Simulation summary

Compound  System  Theory  Remark  Electron injection barrier at the electrode from which the polarization points away [eV]  φ<sub>Bn</sub> at the interface where P points from the film into the electrode [eV]  Hole barrier height for polarization directed away from the interface [eV]  Hole Schottky barrier height with polarization pointing toward the interface [eV]
ferroelectric Pca2_1 Hf<sub>0.5</sub>Zr<sub>0.5</sub>O<sub>2</sub>(001) film sandwiched between O-terminated IrO<sub>2</sub>(100) electrodes under short-circuit conditions  8 cation planes thick, ordered alloy, rutile IrO2 strained to fit the film, abrupt single-domain model, polarization counted from cubic fluorite, with 1/2 N added for each outermost cation at its top interface, polarized toward the top interface  r2SCAN+rVV10  the same calculation in HSE06 missed its lab check  3.55  2.73  1.01  1.83
a shorted capacitor of wurtzite AlN (0001) between Ti-ended TiN(111) electrodes  8 cation planes thick, rock-salt TiN strained to fit the film, abrupt single-domain model, with 1/3 N removed for each outermost cation at its top interface, polarized away from the top interface  TASK on r2SCAN+rVV10 geometries  the same calculation in HSE06 missed its lab check  1.84  3.25  4.21  2.79
wurtzite Al<sub>0.67</sub>Sc<sub>0.33</sub>N(0001) thin-film capacitor with its top and bottom Mo(110) electrodes shorted together  8 cation planes thick, ordered alloy with zigzag chains of the rarer cation, bcc Mo strained to fit the film, single domain, with Y in place of all the outermost cations at its top interface, polarized toward the top interface  r2SCAN+rVV10  the same calculation in HSE06 missed its lab check; an interface reacted  1.04  1.77  2.33  1.60
wurtzite-type Al<sub>0.86</sub>Sc<sub>0.14</sub>N(0001) capacitor with Ta-terminated TaN(111) electrodes at zero bias  8 cation layers, ordered alloy whose minority cations form zigzag chains, rocksalt TaN pseudomorphic to the film, single ferroelectric domain, abrupt junctions  r2SCAN+rVV10  the same calculation in HSE06 missed its lab check; an electrode reconstructed  1.78  1.96  2.10  1.92
FE Hf<sub>0.5</sub>Zr<sub>0.5</sub>O<sub>2</sub>(001) (Pca2_1) between Si-terminated CoSi<sub>2</sub>(001) plates with no voltage across them  8 cation planes thick, ordered alloy, fluorite-type CoSi2 strained to fit the film, abrupt single-domain model, polarization counted from cubic fluorite, with 1/2 O removed and 1/2 N added for each outermost cation at its top interface, polarized away from the top interface  RPBE on r2SCAN+rVV10 geometries  the same calculation in HSE06 missed its lab check; the electrode is strained by up to 5.1%  1.35  1.37  2.78  2.75
ferroelectric Pca2_1 Hf<sub>0.5</sub>Zr<sub>0.5</sub>O<sub>2</sub>(001) film sandwiched between Ti-terminated TiN(111) electrodes under short-circuit conditions  8 cation planes thick, ordered alloy, rock-salt TiN strained to fit the film, abrupt single-domain model, polarization counted from cubic fluorite, with Nb in place of all the outermost cations and 1/2 O added for each outermost cation at its top interface, polarized away from the top interface  HSE06 band edges on the r2SCAN+rVV10 line-up  this method missed its lab check; the film became distorted at an interface  2.05  0.78  3.68  4.96
a shorted capacitor of polar (Pca21) ZrO2 (001) between W(110) electrodes  8 cation planes thick, bcc W strained to fit the film, abrupt single-domain model, polarization counted from cubic fluorite, with 1/2 O removed for each outermost cation at its top interface, polarized toward the top interface  LDA on r2SCAN+rVV10 geometries  the same calculation in HSE06 missed its lab check  1.24  1.06  2.58  2.75
shorted capacitor of tetragonal (P4mm) PbTiO3 (001) between Ru(0001) electrodes  11 cation planes thick, ending in TiO2, hcp Ru strained to fit the film, abrupt single-domain model  r2SCAN+rVV10  the same calculation in HSE06 missed its lab check; a band edge is near the Fermi level in r2SCAN+rVV10, so carriers may spill into the film; electrons in the film probably pin an interface's barrier  0.25  0.07  1.78  1.97